β-silicon nitride, N-site Se, N site in a shell of 3 Si, mean radius 1.74 Å, charge states -2 and -3 with net moments of 1 μB and 0 μB respectively by HISS (remark: it has rearranged away from the named sites; one charge is never the lowest (negative U); this method missed its lab check) => (3-/2-) triple acceptor level above the valence band 5.09 eV, (3-/2-) triple acceptor level below the conduction band 1.53 eV
interstitial titanium within the layer of free-standing single-layer 2H-WSe2 by r²SCAN+rVV10 + SOC (remark: the same atoms are lower as another defect; such values missed their lab check) => (0/+) donor level above the valence band -0.19 eV, (0/+) donor level below the conduction band 1.60 eV, (+1/0) charge transition level relative to the vacuum level -5.28 eV, (-/0) acceptor level above the valence band 1.42 eV, (-/0) acceptor level below the conduction band -0.01 eV, (0/-1) charge transition level relative to the vacuum level -3.67 eV
4H-silicon carbide, Si-site Ag, lattice site of multiplicity 2 and Wyckoff letter b, bonded to 4 C, bond lengths averaging 1.89 Å by G0W0@r²SCAN + r²SCAN relaxation energies (remark: less sure for a partly filled d or f shell; an unsure finite-size correction; the host's gap may be too narrow; not converged with the cell's size; not checked against measurements) => (3-/2-) triple acceptor level above the valence band 2.68 eV
m-hafnium dioxide, Hf-site C by DD-RSH-CAM => (0/+) donor level above the valence band 1.59 eV, (0/+) donor level below the conduction band 5.20 eV, (2-/0) transition level above the valence band 5.20 eV, (2-/0) transition level below the conduction band 1.59 eV, (4-/2-) transition level above the valence band 5.81 eV, (4-/2-) transition level below the conduction band 0.97 eV
GaAl7N8 [Cm], interstitial B, an ordered alloy by hybrid DFT (HSE06) (remark: a lower state may be missing; the host's gap may be too narrow; this method missed its lab check) => (-/0) acceptor level above the valence band 3.93 eV, (-/0) acceptor level below the conduction band 1.30 eV
2H-WS2 [P63/mmc], Ag on W's site by r²SCAN+rVV10 with HSE06 band edges (remark: less sure for a partly filled d or f shell) => (0/+) donor level above the valence band 0.14 eV, (0/+) donor level below the conduction band 1.44 eV, (-/0) acceptor level above the valence band 0.55 eV, (-/0) acceptor level below the conduction band 1.03 eV
a vacancy of S in free-standing monolayer MoS2 (2H) under 2% biaxial compression by hybrid DFT (HSE06) (remark: such values missed their lab check) => (0/+) donor level above the valence band -0.29 eV, (0/+) donor level below the conduction band 2.79 eV, (+1/0) charge transition level relative to the vacuum level -6.57 eV, (-/0) acceptor level above the valence band 1.85 eV, (-/0) acceptor level below the conduction band 0.65 eV, (0/-1) charge transition level relative to the vacuum level -4.44 eV
Zn on Sn's site in free-standing monolayer 1T-SnSe2 by dielectric-dependent range-separated hybrid r²SCAN (remark: depends on the cell's size; the same atoms are lower as another defect; a charge is only barely stable; such values missed their lab check) => (0/+) donor level above the valence band 1.13 eV, (0/+) donor level below the conduction band 1.23 eV, (+1/0) charge transition level relative to the vacuum level -5.92 eV
zincblende aluminum arsenide [F-43m, No. 216], K in an interstitial position by r²SCAN with HSE06 band edges + a hydrogenic model with r²SCAN's band mass (remark: a lower state may be missing) => (0/+) donor level above the valence band 2.05 eV, (0/+) donor level below the conduction band 0.04 eV
corundum-type gallia, Ga-site Mn by r²SCAN with HSE06 band edges (remark: not converged with the cell's size; less sure for a partly filled d or f shell; a charge may not be stable; the carriers may be the host's own; the host's gap may be too narrow; this method missed its lab check) => (2+/3+) triple donor level above the valence band 0.12 eV, (2+/3+) triple donor level below the conduction band 4.52 eV
tetragonal rutile stannic oxide, Sn-site Mn by hybrid DFT (HSE06) (remark: less sure for a partly filled d or f shell; the carriers may be the host's own; a charge may not be stable; the host's gap may be too narrow; this method missed its lab check) => (0/+) donor level above the valence band 0.31 eV, (0/+) donor level below the conduction band 2.55 eV
P_Se point defect in suspended monolayer 1T-PtSe2 by r²SCAN+rVV10 (remark: such values missed their lab check) => (0/+) donor level above the valence band 0.02 eV, (0/+) donor level below the conduction band 1.55 eV, (+1/0) charge transition level relative to the vacuum level -5.93 eV, (-/0) acceptor level above the valence band 1.04 eV, (-/0) acceptor level below the conduction band 0.53 eV, (0/-1) charge transition level relative to the vacuum level -4.91 eV
zincblende gallium(III) arsenide [F-43m, No. 216], Ga-site Ru by G0W0@r²SCAN + r²SCAN relaxation energies (remark: not converged with the cell's size; spin-orbit coupling matters here, and is left out; less sure for a partly filled d or f shell; a charge may not be stable; not checked against measurements) => (-/0) acceptor level above the valence band 1.42 eV
alpha-quartz SiO2 [P3221], interstitial Cu, net spin 1 μB at charge 0 and 0 μB at charge -1, in a metastable form at charge -1 by DFT (r2SCAN) (remark: one charge is never the lowest (negative U); this method missed its lab check) => (-/0) acceptor level above the valence band 4.87 eV, (-/0) acceptor level below the conduction band 1.74 eV
InGaZnO4 (IGZO) [P2/m, No. 10], O-site N, cation-ordered cell, minimum-energy defect configuration for every charge state by DD-r²SCAN (remark: not checked against measurements) => (-/0) acceptor level above the valence band 2.84 eV, pressure coefficient of the (0/-1) transition level relative to the valence band maximum -8 meV/GPa, pressure derivative of the (0/-1) level depth below the conduction-band minimum 31 meV/GPa
θ-aluminium oxide [C2/m, No. 12], Al-site Si next to H in an interstitial position, charge-state-specific ground-state geometry by DD-r²SCAN (remark: the pair may not be bound; not checked against measurements) => (0/2+) transition level above the valence band 4.79 eV, pressure coefficient of the (+2/0) transition level relative to the valence band maximum 0 meV/GPa, pressure derivative of the (+2/0) level depth below the conduction-band minimum 46 meV/GPa